With ωB97X-D3(BJ), we obtain for gaseous SrBr⁻ (singlet, anion of: strontium monobromide) a Sr-Br distance of 2.797 Å.